Calculated properties

We ran G0W0 with spin-orbit coupling on LaO3Tl (P63cm) and found that its calculated band gap is 2.58 eV.
We ran HSE06 on O6Re2Ti (P-31m) and found that its calculated band gap is 0.15 eV.
We ran r2SCAN+rVV10 on Sb2SnTe4 (R-3m) and found that its energy of formation is -0.17 eV/atom.
We ran r²SCAN on Li4VO4F (Cc) and found that its volume is 11.0 Å³/atom.
When P2S6Tb7 (Fm-3m) is calculated with r²SCAN, the volume is 23.2 Å³/atom.
We ran r²SCAN on the (101) facet of B2ReY (Pnma) and found that its work function is 2.79 eV.
When lithium borofluoride (LiBF4) (Cmcm) is calculated with HSE06, the calculated band gap is 11.49 eV.
We ran r2SCAN+rVV10 on the (0001) facet of AsCsSr2 (R-3m) and found that its work function is 1.75 eV.
We ran r²SCAN on the (20-21) facet of BNi6Si2 (P-62m) (spin-unpolarized) and found that its work function is 4.93 eV.
We ran PBEsol on the (01-11) facet of CuIrTe2 (P-3m1) and found that its surface energy is 0.63 J/m2.
When Bi2InK2Na (Ibam) is calculated with r2SCAN+rVV10, the density is 4.94 g/cm³, the energy above competing phases is -37 meV/atom and the cohesive energy is 2.30 eV/atom.
When Cu4MgNb2Te8 (C2) (temperature: 600, bands: hse06, carriers: holes, doping: 19) is calculated with strained cells' stresses (r2SCAN), the longitudinal modulus, as AMSET was given it is 42 GPa.
We ran r²SCAN on Li2MgTa2Nb2O8 (Pm) and found that its shear modulus is 120 GPa and its Young's modulus is 293 GPa.
When Mg4P6N12Te (P1) is calculated with r²SCAN, the net moment is 0.00 μB/atom.
When B3BeC4Li4 (Pmm2) is calculated with a learned potential, on a structure that the potential relaxed and DFT didn't, the volume by a learned potential, on a structure that it relaxed and DFT didn't is 7.89 Å³ per atom, the formation energy by a learned potential, on a structure that it relaxed and DFT didn't is -0.255 eV per atom and the energy above rivals by a learned potential, on a structure that it relaxed and DFT didn't is 152 meV per atom.
We ran strained cells' levels (r2SCAN, without spin-orbit coupling) on kesterite Ag2SnTe4Zn (temperature: 600, bands: hse06, carriers: holes, doping: 19) and found that its holes' deformation potential is 2.9 eV.
We ran HSE06 on Cs2I4Nd2O6SeTe (P1) and found that its energy of formation is -1.81 eV/atom.
We ran G₀W₀@r2SCAN on Mg2InSbTe2 (R3m) (remark: or more) and found that its hole mass by G0W0, in the heaviest direction is 50 mₑ.
We ran r2SCAN+rVV10 on the (10-10) surface of SrCaIn4Sb2As2 (P-3m1) and found that its surface energy is 0.69 J/m2.
When the (152) facet of CsCuNdTe3 (Cmcm) is calculated with r2SCAN+rVV10, the work function is 4.16 eV.
We ran HSE06 on Sr2La3Nb3O14 (C2) and found that its calculated band gap is 4.80 eV.
When the (110) surface of Mg2GaAlO5 (Ima2) is calculated with r²SCAN (remark: perhaps lowered by a distortion), the surface energy is 1.62 J/m2.
We ran r²SCAN on O6PbSnTiZr (R3m) and found that its net moment is 0.00 μB/atom.
When Sc2Se3Y (P-3m1) is calculated with r²SCAN, the volume is 21.5 Å³/atom.